* monoclinic hafnium dioxide [P2₁/c], Mg(Hf)–Lu(Hf) complex: PBE0 (remark: the host may rearrange around Lu_Hf–Mg_Hf(0); the host may rearrange around Mg_Hf(+1)) binding energy Eb for Lu(Hf)′ + Mg(Hf)• -> (Lu(Hf)–Mg(Hf))× (energy cost of separating the pair) 0.71 eV